{"compound": "AlCpCl2 adsorbed on Al-terminated D023-ZrAl3(110)", "method": "RPBE//rev-vdW-DF2", "remark": "the same calculation in rev-vdW-DF2 missed its lab check", "adsorption energy, with more negative values meaning stronger binding [eV]": -1.07, "formation energy taking Al(s), CH4(g), HCl(g) and H2(g) as the reference states [eV]": 3.35}
{"compound": "CO adsorbed on the Mo(321) surface with 9.0 preadsorbed CO per nm²", "system": "periodic surface cell of 1.11 square nanometres", "method": "optB88-vdW//rev-vdW-DF2", "remark": "the same calculation in rev-vdW-DF2 missed its lab check on clean surfaces; the surface itself rearranges; the layer rearranges into a lower form than its reference; the search may have missed a lower arrangement of the layer", "adsorption energy, with more negative values meaning stronger binding [eV]": -1.26, "adsorption energy relative to that on the clean surface (positive = destabilized) [eV]": 0.86}
{"compound": "N2H4 adsorbed on Cl-terminated Ge(100)-(2×1) with one Cl per dimer atom", "system": "adsorbed as the whole molecule, 0.78 per square nanometre", "method": "rev-vdW-DF2//r²SCAN+rVV10", "remark": "not checked against measurements", "Ead (negative values indicate attraction to the surface) [eV]": -0.66}
{"compound": "W(CO)6(ads) on freestanding ML-WS2", "system": "adsorbed as the whole molecule, 0.72 per square nanometre", "method": "HSE06-D3//r²SCAN+rVV10", "remark": "not checked against measurements", "Ead (negative values indicate attraction to the surface) [eV]": -0.63}
{"compound": "HCOOH on ruthenium(0001) with a Me-amd precoverage of 3.1 per nm²", "system": "1.59 nm² cell, Me-amd: N,N'-dimethylacetamidinate", "method": "rev-vdW-DF2", "remark": "this method missed its lab check on clean surfaces", "adsorption energy, with more negative values meaning stronger binding [eV]": -0.46}
{"compound": "SiHCl3 adsorbed on Si-terminated C54-TiSi2(111) precovered with 13.2 F per nm²", "system": "1.36 nm² cell", "method": "optB88-vdW//rev-vdW-DF2", "remark": "the same calculation in rev-vdW-DF2 missed its lab check on clean surfaces; the surface itself rearranges; the layer rearranges into a lower form than its reference; the search may have missed a lower arrangement of the layer; may include a further rebuilding of the surface; the layer is metastable", "adsorption energy, with more negative values meaning stronger binding [eV]": -0.55}
{"compound": "atomic Cl adsorbed on Ru/Si-terminated CsCl-type RuSi(110) precovered with 8.2 Cl per nm²", "system": "periodic surface cell of 0.97 square nanometres", "method": "RPBE//rev-vdW-DF2", "remark": "the same calculation in rev-vdW-DF2 missed its lab check on clean surfaces; the surface itself rearranges; the layer rearranges into a higher form than its reference, and a lower one may exist; the layer has a lower arrangement that the search missed; the search may have missed a lower arrangement of the layer", "adsorption energy, with more negative values meaning stronger binding [eV]": -1.48, "adsorption energy relative to that on the clean surface (positive = destabilized) [eV]": 1.04}
{"compound": "SiMe3Cl adsorbed on α-quartz SiO2(10-10) with 7.6 vicinal silanols per nm²", "system": "adsorbed as the whole molecule, 0.76 per square nanometre", "method": "RPBE-D3//r²SCAN+rVV10", "remark": "the same calculation in r2SCAN+rVV10 missed its lab check", "Ead (negative values indicate attraction to the surface) [eV]": -0.39}
{"compound": "HBr adsorbed on a bare amorphous Al2O3 slab", "system": "adsorbed as the whole molecule, 0.90 per square nanometre", "method": "rev-vdW-DF2//r²SCAN+rVV10", "remark": "not checked against measurements; one small patch, and a learned potential made the glass; at best metastable, as a reacted form is lower in r2SCAN+rVV10", "Ead (negative values indicate attraction to the surface) [eV]": -0.51}
{"compound": "adsorbed SiCl3OCH(CH2N(CH3)2)(CH3) on Ni/Si-terminated (010) NiSi (b < a < c)", "method": "optB88-vdW//rev-vdW-DF2", "remark": "the same calculation in rev-vdW-DF2 missed its lab check; the surface itself rearranges", "adsorption energy, with more negative values meaning stronger binding [eV]": -1.46, "formation energy (against CH4(g), NH3(g), H2O(g), SiH4(g), HCl(g) and H2(g)) [eV]": -0.49}
{"compound": "HNMe2 adsorbed on Si(100)-(2×1), with one Br on each dimer atom", "system": "coverage 0.85 per nm², intact", "method": "r²SCAN+rVV10", "remark": "not checked against measurements", "Ead (negative values indicate attraction to the surface) [eV]": -0.32}
{"compound": "Si(OEt)4 adsorbed on bare In0.5Ga0.5As(110)", "system": "adsorbed as the whole molecule, 0.51 per square nanometre", "method": "HSE06-D3//r²SCAN+rVV10", "remark": "the same calculation in r2SCAN+rVV10 missed its lab check; the alloy is an ordered stand-in", "Ead (negative values indicate attraction to the surface) [eV]": -1.57}
{"compound": "NO on θ-TaN(0001) with a full NH layer in place of the next N layer", "system": "adsorbed as the whole molecule, 1.12 per square nanometre", "method": "rev-vdW-DF2", "remark": "not checked against measurements; an idealized termination; a bond of the surface opens", "Ead (negative values indicate attraction to the surface) [eV]": -0.60}
{"compound": "CH3OH(ads) on Rh(111) with an initial acetylacetonate coverage of 1.3 per nm²", "system": "1.57 nm² cell, acac: acetylacetonate", "method": "optB88-vdW//rev-vdW-DF2", "remark": "the same calculation in rev-vdW-DF2 missed its lab check on clean surfaces", "adsorption energy, with more negative values meaning stronger binding [eV]": -0.90}
{"compound": "WOF4 adsorbed on the Si-terminated (112) surface of tetragonal WSi2 precovered with Si at 14.5 nm⁻²", "system": "periodic surface cell of 1.24 square nanometres", "method": "rev-vdW-DF2", "remark": "this method missed its lab check on clean surfaces; an adsorbed state may be short-lived; the search may have missed a lower arrangement of the layer", "adsorption energy, with more negative values meaning stronger binding [eV]": -0.68, "adsorption energy relative to that on the clean surface (positive = destabilized) [eV]": -0.13}
{"compound": "Sc(Me-amd)Cp2 adsorbed on Al/Sc-terminated Al3Sc(111) precovered with 3.4 C2H5 per nm²", "system": "2.03 nm² cell, Me-amd: N,N'-dimethylacetamidinate", "method": "rev-vdW-DF2", "remark": "this method missed its lab check on clean surfaces", "adsorption energy, with more negative values meaning stronger binding [eV]": -0.82}